Computed values

one-shot HSE06 on r²SCAN+rVV10 orbitals and geometries run on freestanding HfO2 membrane with (001) faces and 6 cation layers, derived from the monoclinic P21/c polymorph, 2×1 in-plane supercell, bare slab, 2 Sm replacing Hf plus 1 O vacancy in a 53 Å² cell, dopants in the film's middle layers (remark: not checked against measurements; the doped film is only metastable) finished: solution energy of Sm taking up bixbyite Sm2O3 and giving off monoclinic HfO2 = 0.845 eV per Sm